Simulation summary

amorphous Se42Ge37As21 by DFT (r2SCAN) (remark: a learned potential made the glass) => static dielectric constant ε_0 15.8
amorphous Si88Al12 oxynitride with 37% N by DFT (r2SCAN) (remark: a learned potential made the glass) => static dielectric constant ε_0 6.06
amorphous HfO2–SiO2–MgO (57 mol% HfO2, 35 mol% SiO2, 8 mol% MgO) by DFT (r2SCAN) (remark: a learned potential made the glass) => static dielectric constant ε_0 11.0
amorphous Ga2O3-In2O3 (38 mol% In2O3, balance Ga2O3) by DFT (r2SCAN) (remark: a learned potential made the glass) => static dielectric constant ε_0 13.0
amorphous Al2O3–Li2O (74 mol% Al2O3, 26 mol% Li2O) by DFT (r2SCAN) (remark: a learned potential made the glass) => static dielectric constant ε_0 7.82
amorphous Si0.56La0.32B0.12O0.87N0.61 by DFT (r2SCAN) (remark: a learned potential made the glass) => static dielectric constant ε_0 13.2
amorphous HfO2–ZrO2–Lu2O3 (71.4 mol% HfO2, 20.5 mol% ZrO2, 8.1 mol% Lu2O3) by DFT (r2SCAN) (remark: a learned potential made the glass) => static dielectric constant ε_0 19.7
amorphous HfO2–Y2O3 (68.4 mol% HfO2, 31.6 mol% Y2O3) by DFT (r2SCAN) (remark: a learned potential made the glass) => static dielectric constant ε_0 19.3
amorphous La2O3–Al2O3–ZrO2–HfO2 (60.9 mol% La2O3, 13 mol% Al2O3, 17.4 mol% ZrO2, 8.7 mol% HfO2) by DFT (r2SCAN) (remark: a learned potential made the glass) => static dielectric constant ε_0 23.5
amorphous SiO2–B2O3–SrO–TiO2 (60.3 mol% SiO2, 11.7 mol% B2O3, 16.8 mol% SrO, 11.2 mol% TiO2) by DFT (r2SCAN) (remark: a learned potential made the glass) => static dielectric constant ε_0 6.25
amorphous B10C46H32Si12 (mass density 2.359 g cm⁻³) by DFT (r2SCAN) (remark: a learned potential made the glass) => static dielectric constant ε_0 8.38
amorphous Ge25Sb14Se55Te6 by DFT (r2SCAN) (remark: a learned potential made the glass) => static dielectric constant ε_0 17.1
amorphous Si54Al46 oxynitride with 11% N by DFT (r2SCAN) (remark: a learned potential made the glass) => static dielectric constant ε_0 6.16
amorphous SiO2–GeO2–ZnO (50 mol% SiO2, 25 mol% GeO2, 25 mol% ZnO) by DFT (r2SCAN) (remark: a learned potential made the glass) => static dielectric constant ε_0 6.01
amorphous Se41Sb35As24 by DFT (r2SCAN) (remark: a learned potential made the glass) => static dielectric constant ε_0 29.9
amorphous C43Si57 (mass density 2.564 g cm⁻³) by DFT (r2SCAN) (remark: a learned potential made the glass) => static dielectric constant ε_0 13.1